Compound	Space group	Case	Functional	Remark	Result
one Cr atom on free-standing pristine graphene sheet under 6% biaxial tension	-	-	RPBE on r²SCAN+rVV10 geometries	not checked against measurements; assumes that the spin changes freely	cross-layer diffusion barrier starting at the landing site 3.60 eV
diamond cubic Si	Fd-3m	C migration by the vacancy mechanism, path: the lowest for long-range travel, on Si's site, paired with a vacancy of Si, charge -1	DD-r²SCAN	-	migration energy barrier 2.83 eV
Rh/Ag(111) (single adatom)	-	unreacted with the surface	RPBE	the same calculation in r2SCAN+rVV10 missed its lab check	−E_ads, relative to the free atom (positive for stable adsorption) 2.25 eV
α-cristobalite SiO2(101) slab terminated by 4.9 single Si–OH groups per nm² of surface	-	etch step (*O)3Si(OCH3) + H2O(g) → (*O)3Si(OH) + CH3OH(g) (H2O replacing OCH3), in-plane cell area of 1.63 nm²	HSE06-D3(BJ)//r²SCAN+rVV10 with a ωB97M-V cluster correction	r2SCAN+rVV10 missed its lab check on barriers	forward barrier from the adsorbed state 1.66 eV; barrier height relative to the separated reactants 0.98 eV; reverse barrier from the adsorbed products 1.50 eV
dissociation of gaseous Mo(CO)2(NH3)⁻ into Mo(CO)(NH3)⁻ and CO	-	-	ωB97M-V//ωB97X-D3(BJ)	not checked against measurements; spin-contaminated	E_diss at 0 K 1.69 eV
clean Si0.5Ge0.5(001)-2×1, strained to the lattice of Si (−2.0%)	-	reaction Si2H6(g) → Si2H5* + H* (dissociative adsorption) at the two atoms of one dimer (bare Ge and bare Ge), 2.36 nm² cell	r²SCAN+rVV10	one random arrangement of the alloy	ΔZPE‡ (transition state minus adsorbed state) -0.04 eV; zero-point vibrational contribution to the energy of the activated complex, relative to the separated reactants -0.02 eV; change in the pre-reaction adsorption energy on including ZPE 0.02 eV; zero-point vibrational energy (ZPVE) correction to the reaction energy of the product relative to the separated reactants 0.02 eV
amorphous 5:1:3 indium-gallium-zinc oxide	-	O atom (bonded to 2 In and 1 Zn; 3.18 Å from the defect) at interstitial H (charge -1; as a hydroxyl; nearest metals Zn at 2.6 Å, In at 2.8 Å, In at 2.9 Å, In at 3.1 Å and In at 3.1 Å)	LAK on r²SCAN geometries	such values missed their lab check; a learned potential made the glass; metals trap two of the electrons, and in HSE06 such forms are almost never as stable as charge +1; includes a lasting rearrangement of the glass	¹⁷O NMR quadrupolar coupling parameter C_Q 4.69 MHz
Cu at the (11-22)[1-100] symmetric tilt grain boundary in hcp Ru	-	one solute atom per 0.95 nm²	r2SCAN	not checked against measurements; the host has moments that may be an artifact	surface binding energy of the solute relative to a substitutional site in bulk Ru, negative for binding, at the most stable site on either fracture surface -1.21 eV
decomposition of surface-bound CH2 to surface-bound CH and hydrogen adatom on W(110)	-	-	harmonic transition-state theory on optB88-vdW//rev-vdW-DF2	the same calculation in rev-vdW-DF2 missed its lab check on barriers	log₁₀ of the forward rate constant k_f (s⁻¹) at 200 °C 11.4; log₁₀ of the forward rate constant k_f (s⁻¹) at 300 °C 11.7; log₁₀ of the forward rate constant k_f (s⁻¹) at 400 °C 11.9; log10 of the site-normalized backward rate constant in s⁻¹ at unit coverages, 300 °C 3.7
Ge(100)-(2×1), with one H on each dimer atom	-	band of the Ge-H stretch of GeH bonded to three Ge (2 modes per cell) at the reacting site after the step Ge-H* + MoO2Cl2 → Ge-MoO2Cl* + HCl, 1.3 nm² cell	PBEsol	the product may have lower forms	⟨d⟩ of the stretching bonds 1.546 angstrom
gaseous SnCl4(NCMe)	-	name: (acetonitrile)tetrachlorotin	r²SCAN-D4//ωB97X-D3(BJ)	not checked against measurements	vertical IP 10.12 eV; AIE 9.51 eV; electron affinity at the fixed neutral geometry 0.84 eV; adiabatic electron affinity (optimised anion fragmented but still loosely held together) 2.74 eV; E(neutral) − E(anion) at the optimised anion geometry (weakly bound fragments) 4.12 eV
underdense amorphous InGaZnO4 of density 4.75 g/cm³	-	In atom (neighbours O at 2.09, 2.11, 2.14, 2.14 and 2.29 Å; nearest metal Ga at 3.08 Å; 3.05 Å from the defect) at an O vacancy holding two H (charge +1; as H2; the missing O was bonded to 1 Ga and 2 Zn; nearest metals Ga at 1.8 Å, Zn at 2.6 Å, Zn at 2.8 Å, In at 3.1 Å and Ga at 3.7 Å)	LAK on r²SCAN geometries	a learned potential made the glass; the structure isn't a minimum in HSE06; this form is never the stable one in HSE06	spin-up minus spin-down s-electron count in the atomic PAW sphere -0.001 electrons; p-projected spin density integrated over the atomic PAW sphere -0.003 electrons; atomic d spin population ρ_d within the PAW radius 0.001 electrons
clean GaN(000-1) 2x2, Ga adatom model	-	reaction H2(g) → H* + H* (dissociative adsorption; H goes to the N rest atom and H to the Ga adatom) at an adatom and the nearest rest atom (bare Ga and bare N), surface supercell of 1.05 nm²	transition-state theory on r²SCAN+rVV10	this method missed its lab check on barriers	log10(rate/s⁻¹) per free site from the gas at 1 Torr, 700 °C 2.5; log10(rate/s⁻¹) per free site from the gas at 1 Torr, 900 °C 2.7; log10(rate/s⁻¹) per free site from the gas at 1 Torr, 1100 °C 2.9
KCu4Se3	P4/mmm	r2SCAN-relaxed structure	r²SCAN + spin-orbit coupling + Boltzmann transport with a constant mean free path	not checked against measurements	[ρ(B) − ρ(0)]/ρ(0) (orbital, B ⊥ J, mean of three axes, Bλ = 100 T nm) 0.92 %; [ρ(B) − ρ(0)]/ρ(0) (orbital, B ⊥ J, mean of three axes, Bλ = 1000 T nm) 42 %; orbital Δρ/ρ (B ∥ I, three-axis average, Bℓ = 100 T nm) 0.30 %; orbital Δρ/ρ (B ∥ I, three-axis average, Bℓ = 1000 T nm) 5.0 %
β-Si3N4(0001) surface terminated with 6.0 NH2 and 6.0 NH per nm²	-	band of the rock of CH3 bonded to Si (mixed with the antisymmetric Si-C stretch of CH3 bonded to Si; skeletal bend at Si bonded to two C and two N; the 2nd highest in wavenumber of 4 such; one mode per cell) at the reacting site after the step N-H* + SiMe3(NMe2) → N-SiMe2(NMe2)* + CH4, simulation cell of 1.5 nm²	PBEsol	such values missed their lab check in r2SCAN+rVV10; the product may have lower forms	vibrational frequency in the harmonic approximation 762 1/cm
an isolated pair of neutral N and Rh atoms	-	lowest electronic state found, classical scattering by the repulsive part of the potential, by centre-of-mass energy	scalar-relativistic LDA	not checked against measurements	transport cross section at 100 eV 2.33 Å²; transport cross section at 300 eV 1.48 Å²; transport cross section at 1000 eV 0.758 Å²; transport cross section at 3000 eV 0.340 Å²
Tc–Sb pair (neutral atoms, isolated)	-	lowest electronic state found, relative to the separated-atom limit	scalar-relativistic ωB97M-V	not checked against measurements	interaction energy ΔE_int at 1.4 Å 47.68 eV; interaction energy ΔE_int at 1.5 Å 31.18 eV; interaction energy ΔE_int at 1.6 Å 19.59 eV; interaction energy ΔE_int at 1.8 Å 6.511 eV; interaction energy ΔE_int at 2 Å 0.886 eV; interaction energy ΔE_int at 2.2 Å -1.204 eV
m-hafnium oxide	-	Mo_Hf defect, charge +1, spin 1/2, about C1 symmetry, nucleus: Hf with 7 O at 2.03 to 2.24 Å, 3.29 Å from the atom with the most spin	PBEsol on HSE06 geometries	hardly checked against measurements for such a metal; the isotropic part lacks core polarization	Hf-177 isotropic HFCC 10.6 MHz; ¹⁷⁷Hf dipolar HFC A_dip (A∥ = A_iso + 2A_dip) 0.60 MHz
CH3OH adsorbed on Si-terminated tetragonal WSi2(112)	-	-	optB88-vdW//rev-vdW-DF2	the same calculation in rev-vdW-DF2 missed its lab check on binding energies	ΔG_ads (harmonic approximation, 200 °C, 10 Pa) 0.48 eV; ΔG_ads (harmonic approximation, 300 °C, 10 Pa) 0.72 eV; ΔG_ads (harmonic approximation, 400 °C, 10 Pa) 0.95 eV
(001)-oriented TiO2/SnO2 superlattice in the rutile structure	-	1 and 3 cation planes in turn, stress-free, space group Cmmm, the ideal rutile cell's axes a ≤ b	r²SCAN+rVV10	this method missed its lab check; undoped rutile TiO2 comes out much too soft	polar soft-mode frequency ω_SM along a 231 1/cm; soft TO mode frequency for E ∥ b 231 1/cm; soft TO mode frequency for E ∥ c 147 1/cm; soft-mode fraction of the ionic dielectric tensor component ε_ion,aa 0.27; soft-mode dielectric strength normalised to the sum over all polar phonons (E ∥ b) 0.27; fractional soft-mode contribution to ε_ion along c 0.13
gaseous LaMe3⁻	-	doublet, anion of: trimethyllanthanum	ωB97X-D3(BJ)	-	La Hirshfeld charge 0.26 e; Hirshfeld charge q(CH3) of each methyl ligand -0.42 e; Hirshfeld spin density on La 0.92; Hirshfeld N_α − N_β for each methyl ligand 0.03
gas-phase reaction Zr(NMe2)3(OMe) → Zr(NMe2)3 + OMe	-	-	ωB97M-V//PBE0-D3(BJ)	not checked against measurements	ΔH_diss(298 K) of the bond 479.6 kJ/mol; free energy change ΔG for the reaction at 298 K, 1 bar 434 kJ/mol; free energy change ΔG for the reaction at 500 K, 1 bar 400 kJ/mol; free energy change ΔG for the reaction at 700 K, 1 bar 365 kJ/mol
hydroxylated rutile SnO2(110), with 4.7 terminal OH and 4.7 bridging OH per nm²	-	reaction O-H* + SiMe3(NMe2) → O-SiMe3* + HNMe2 (SiMe3(NMe2) = (dimethylamino)trimethylsilane), surface cell area 1.29 nm², p = 10 Pa	transition-state theory on r²SCAN+rVV10	this method missed its lab check on sticking probabilities; a lower path may exist; a lower, reacted state exists; sensitive to the slab's thickness	activation energy for reaction out of the adsorbed state from the Arrhenius equation at 250 °C 0.80 eV; log10 of the pre-exponential factor for the reaction from the adsorbed state in s⁻¹ at 250 °C 11.3; decadic logarithm of the rate coefficient in s⁻¹ for reaction out of the adsorbed state at 250 °C 3.6; log10 of the rate constant of the reverse reaction in s⁻¹ at 250 °C 3.0; decadic logarithm of the reaction probability per incident molecule at 250 °C -7.5
thermal ALD of Mo on Mo(110) from MoF6, then HCHO	-	doses: 10 Pa for 2 s then 100 Pa for 10 s, with 5 s purges	a mean-field microkinetic model on rev-vdW-DF2 (worse than guessing on published processes)	this model missed its lab check; saturation is unsure, as dense layers rebuild the surface; no growth of Mo, with solid C favoured; that may be false, as this functional puts deposition too far uphill; not yet steady	net growth per cycle of molybdenum at a deposition temperature of 400 °C 0.0058 atoms/nm²
B-doped SiGe (F-43m, 8.7×10²⁰ cm⁻³, 3.7% of Si sites substituted)	-	ordered-alloy model without spin-orbit coupling, periodic arrangement of neutral dopant atoms, undoped bulk r2SCAN cell dimensions	TASK on r²SCAN geometries	not checked against measurements	rms hole–defect scattering matrix element of the dopant multiplied by supercell volume Ω, for q = 0.65 Å⁻¹ at 0.43 eV from the valence band maximum 17 eV Å³
CoAl(110), Al/Co-terminated: C2H4* → 2 CH2*	-	-	rev-vdW-DF2	this method missed its lab check; the program warned about an electronic state	intrinsic activation energy of the surface step, from the adsorbed reactant 1.26 eV; E_TS relative to the gas-phase reactant -0.13 eV
elementary step CCN* → CN* + C* on the silicon-terminated (011) surface of IrSi (indexed with b < a < c)	-	-	harmonic transition-state theory on RPBE//rev-vdW-DF2	-	log₁₀ of the forward rate constant k_f (s⁻¹) at 200 °C -3.9; log₁₀ of the forward rate constant k_f (s⁻¹) at 300 °C -1.0; log₁₀ of the forward rate constant k_f (s⁻¹) at 400 °C 1.1; log10 of the site-normalized backward rate constant in s⁻¹ at unit coverages, 300 °C 4.0
In0.25Ga0.75N(10-10) surface without adsorbates	-	reaction NH3(g) → NH2* + H* (dissociative adsorption; NH2 goes to the Ga atom and H to the N atom) at two bonded surface atoms (bare Ga and bare N), surface supercell of 1.39 nm²	RPBE//r²SCAN+rVV10	not checked against measurements; one random arrangement of the alloy	ΔE_ads before reaction (negative if bound) -1.00 eV; reaction energy ΔE, separated reactants → product -1.43 eV
clean Cu(111) vs. SiOCH modelled as methylated a-SiO2 with 2.8 Si-CH3/nm² and 1.4 OH/nm²	-	initial uptake of HfCl4 after the inhibitor (dimethylamino)trimethylsilane (100 Pa; a full layer wherever it stays), precursor partial pressure 10 Pa	transition-state theory on optB88-vdW//r²SCAN+rVV10 (no better than guessing on published processes)	r2SCAN+rVV10 missed its lab check on sticking probabilities; first steps on ideal surfaces, not a film's selectivity; one patch of a glass that a learned potential made; the limits are for a further step that takes 1 s or no time; the slab may have a lower form; this approach missed its lab check on selectivity	lower estimate of log10 of the relative uptake rate, Cu(111) vs. SiOCH, at T = 150 °C -3.5; lower estimate of log10 of the relative uptake rate, Cu(111) vs. SiOCH, at T = 250 °C -5.2; lower estimate of log10 of the relative uptake rate, Cu(111) vs. SiOCH, at T = 350 °C -6.3; upper end of the range of log10(rate on Cu(111) / rate on SiOCH) for uptake at 150 °C 4.5; upper end of the range of log10(rate on Cu(111) / rate on SiOCH) for uptake at 250 °C 4.4; upper end of the range of log10(rate on Cu(111) / rate on SiOCH) for uptake at 350 °C 4.3
gaseous Zn(SiMe3)2⁺	-	doublet, cation of: bis(trimethylsilyl)zinc	ωB97X-D3(BJ)	-	zero-point vibrational energy 6.085 eV
La on the Hf sublattice at the 180° domain boundary on (010) in polar orthorhombic HfO2 (Pca2_1, No. 29)	-	locally Pbca boundary, tetragonal motif reversed, polar layers not offset, defect with charge -1 at (0, 0, 0) in the paraelectric parent cell, 106 Å² of boundary per defect	HSE06 on r²SCAN+rVV10 geometries	not checked against measurements; uncorrected for its images' field, which can attract the wall	binding energy between defect and domain wall, E_b > 0 for attraction 0.082 eV; absolute value of the defect energy difference between the two domains 0.002 eV
fcc Cu(111) with one adsorbed Cu atom per cell	-	surface cell area 89 Å²	PBEsol + Boltzmann transport	the same calculation in r2SCAN missed its lab check	degree of diffuse electron scattering, 1 - p (0 when purely specular) 0.341; one surface's contribution to (ρ − ρ_0)d in a thick film 3.94 μΩ cm nm; diffuse scattering cross-section per defect, σ_diff 12.4 Å²; Δ(ρd) at 1 defect/nm², relative to the clean surface 1.43 μΩ cm nm